Computed values

Compound  Space group  Method  Result
Al5Sr3  No. 194  r2SCAN meta-GGA  average atomic basin volume of strontium from Bader analysis 21.6 Å3; average atomic basin volume of aluminum from Bader analysis 29.3 Å3
CsRb6Au2O  P1  r2SCAN meta-GGA  plasma frequency ωp 1.38 eV; Fermi-surface rms average of vF 2.85 ×10⁵ m/s; bulk resistivity × electron mean free path 75.7 ×10⁻¹⁶ Ω m²; ħω_p,min 1.27 eV; plasma frequency along the direction where it is highest 1.51 eV; ρλ product along the best axis 64.5 ×10⁻¹⁶ Ω m²
La3Sb5Sc  No. 193  r2SCAN+rVV10  incompressibility 64 GPa
H6Li3Tc  No. 58  r2SCAN meta-GGA  Fermi-level density of states 0.11 per eV per atom